hydroxylated wurtzite ZnO(0001) (5.6 bridging OH/nm²), surface O atom (bonded to H and Zn, and to In of the adsorbate; 0.6 Å above the adsorbate-free surface's top heavy atom) beside the adsorbed product of the step O-In(NMe2)2* + H2O → O-In(NMe2)(OH)* + HNMe2 (earlier: In(NMe2)3 monomer binds at O-H and loses NMe2 as HNMe2), 0.92 nm⁻² coverage by r2SCAN ΔSCF on r2SCAN+rVV10 geometries (remark: its lab check passed, but had no case like this; the slab has an unscreened polarization field; the product may have lower forms) → final-state (screening) part of the O 1s shift (relative to the substrate's own line) 1.21 eV
indium gallium oxide (amorphous, 1 In per 5 Ga), O atom (of a hydroxyl; neighbours Ga at 1.98 Å (which has 5 O), In at 2.11 Å (4 O); H at 0.984 Å; 0.98 Å from the defect) at interstitial H (charge -1; as a hydroxyl; nearest metals Ga at 2.4 Å, In at 2.6 Å, Ga at 2.6 Å, Ga at 2.9 Å and In at 3.2 Å) by LAK ΔSCF on r2SCAN geometries (remark: a learned potential made the glass; metals trap two of the electrons, and in HSE06 such forms are almost never as stable as charge +1; includes a lasting rearrangement of the glass; without the cell's charged background, about 0.2 eV higher per unit of positive charge) → core-level O 1s binding-energy shift (relative to its element's mean in the defect-free film) 0.23 eV
Br + SiCl(CH<sub>3</sub>)<sub>3</sub> → HBr + SiCl(CH<sub>2</sub>)(CH<sub>3</sub>)<sub>2</sub> (abstraction, gas phase) by ωB97X-D3(BJ) → Br-H distance (new bond in the second product) 1.42 Å, Br-H Mayer bond order (new bond in the second product) 0.99, Hirshfeld charge on the Br in the second product -0.10 e
Si<sub>2</sub>H<sub>6</sub>* → SiH<sub>3</sub>SiH<sub>2</sub>* + H* on Ni/Si-terminated NiSi(111) with 2.6 preadsorbed PF<sub>3</sub> per nm², simulation cell of 1.16 nm² in the surface plane by r2SCAN+rVV10//rev-vdW-DF2 (remark: the same calculation in rev-vdW-DF2 missed its lab check on clean surfaces' barriers; the layer rearranges into a higher form than its reference, and a lower one may exist) → activation barrier from the adsorbed reactant 0.20 eV, reverse activation barrier from the separately adsorbed products 1.73 eV
SiH<sub>3</sub>CH<sub>3</sub>* → CH<sub>3</sub>* + SiH<sub>3</sub>* on Si-terminated CoSi<sub>2</sub>(111) with 6.3 CH<sub>2</sub>CHCH<sub>2</sub> nm⁻² preadsorbed, simulation cell of 1.12 nm² in the surface plane by harmonic transition-state theory on RPBE//rev-vdW-DF2 (remark: the surface itself rearranges; the layer rearranges into a higher form than its reference, and a lower one may exist; the barrier may be too high, as the path starts above the reactants' lowest state; a structure isn't fully relaxed; the search may have missed a lower arrangement of the layer; the barrier may be too low, as DFT didn't follow the whole path) → log10 of the backward rate constant in s⁻¹ (300 °C, per site at unit coverages) -9.0
antipolar orthorhombic (Pbca) ZrO2 with Ge on 3.12% of the cation sites and Ti on 3.12% of the cation sites, stress-free, one quasi-random Zr30GeTiO64 cell by r2SCAN+rVV10 → effective coordination number of Ge 5.8, mean bond length of Ge 1.952 Å, effective coordination number of Zr 6.8, mean bond length of Zr 2.146 Å, effective coordination number of Ti 6.2, mean bond length of Ti 2.035 Å
4H-SiC (P6<sub>3</sub>mc), cadmium replacing silicon, 4H polytype, charge +1, spin 3/2, on the hexagonal site of Si, about C3v symmetry, nucleus: Si with 4 C at 1.86 to 1.88 Å, 1.86 Å from the atom with the most spin, mean of 3 alike, the higher in isotropic coupling's size of 2 such by HSE06 (remark: the isotropic part lacks core polarization) → isotropic ²⁹Si hyperfine coupling a 7.59 MHz, axial ²⁹Si hyperfine coupling b (A∥ = a + 2b) -0.33 MHz
vacuum-separated Hf<sub>0.5</sub>Zr<sub>0.5</sub>O<sub>2</sub> (100) slab containing 6 cation planes and constructed from the antipolar orthorhombic structure (space group Pbca), Miller indices referred to a 10.0 × 5.2 × 5.1 Å cell, alternating Hf and Zr planes, 2 NH<sub>3</sub> adsorbed per 27 Å² cell on each surface by one-shot HSE06 on r2SCAN+rVV10 orbitals and geometries (remark: this method missed its lab check; sensitive to the arrangement of H; the k-mesh can miss a band edge) → ionisation energy (from the bulk band edge, mean of both faces) 5.39 eV
NiAl (Pm-3m), Cu-O pair (Cu on Ni's site and O off-centre on a vacant Ni site), CsCl structure, 108-atom host supercell by PBEsol on rescaled r2SCAN geometries (remark: not checked against measurements; may include binding to the vacancy beside O; only an order of magnitude, with no vibrational entropy) → log10 of the equilibrium pairing constant (the pairs' concentration over the product of the lone atoms', all per host atom, in dilute solution at 100 °C) 1.6, log10 of the equilibrium pairing constant (the pairs' concentration over the product of the lone atoms', all per host atom, in dilute solution at 400 °C) 1.5
ScF3(100) at its fivefold site, reaction Sc(OH)2* + F* + H2O(g) → Sc(OH)3* + HF(g) at a top Sc atom (originally bonded to 5 F), 1.62 nm² cell by ωB97M-V//r2SCAN+rVV10 (remark: not checked against measurements; includes a rearrangement of the surface) → reaction energy of the ligand's uptake 0.60 eV
bare Al(111) surface, band of the symmetric C-H stretch of CH3 bonded to C (2 modes per cell) at the reacting site after the step Ru(dmbd)(CO)3 → Ru(dmbd)(CO)2* + CO* (dmbd = 2,3-dimethylbutadiene), lateral cell size 1.1 nm² by r2SCAN+rVV10 (remark: the product may have lower forms) → mean length of the stretching bonds 1.095 Å, Cartesian force constant between the bond's two atoms (along the bond) 29.2 eV/Å²
HfF<sub>4</sub>(100) + 1 HfF<sub>4</sub> unit, ligand transfer F* + Hhfac → hfac* + HF, which hands hfac to the added Hf atom (originally bonded to 6 F), lateral cell area of 1.52 nm² by ωB97M-V//r2SCAN+rVV10 (remark: not checked against measurements) → energy of the most strongly bound state found (relative to the separated reactants) -1.53 eV
indium zinc oxide (amorphous, 1 In per 3 Zn), Zn atom (bonded to 4 O; 3.42 Å from the defect) at an O vacancy (charge 0; the missing O was bonded to 1 In and 3 Zn; nearest metals Zn at 1.8 Å, Zn at 1.9 Å, In at 2.2 Å, Zn at 2.8 Å and Zn at 3.4 Å) by r²SCAN (remark: not checked against measurements; a learned potential made the glass; with the core hole its sign may differ) → initial-state Zn 1s binding-energy shift (relative to its element's mean in the defect-free film) -0.05 eV, initial-state Zn 1s binding-energy shift (relative to the same atom without the defect) 0.03 eV
Sn-doped α-Ga<sub>2</sub>O<sub>3</sub> (R-3c) with 3.12% of the Ga sites substituted (1.3×10²¹ cm⁻³), neutral dopants on a regular lattice, r2SCAN cell of the dopant-free crystal, SOC off by HSE06 on r2SCAN geometries (remark: not checked against measurements) → Fermi level above the conduction band edge 1.293 eV
wurtzite GaN (P6<sub>3</sub>mc), antisite nitrogen on the gallium sublattice, spin-1 center in the -2 charge state, symmetry close to C1 by PBEsol on HSE06 geometries (remark: such values missed their lab check; the state is in doubt; the ground state is unsure; not corrected for spin contamination) → zero-field splitting D (spin-spin part only) 17153 MHz, size of the zero-field splitting E (spin-spin part only) 508 MHz
Mo (Im-3m), W-F pair (W on Mo's site and F off-centre on a vacant Mo site), 108-site cell, d<sub>pair</sub> = 3.44 Å, site-to-site distance 2.73 Å, no host neighbors in common, CN(F–Mo) = 5 by r²SCAN (remark: this method missed its lab check on indium's pairs in Cu and Ag; may include binding to the vacancy beside F) → binding energy (positive if they attract) -0.052 eV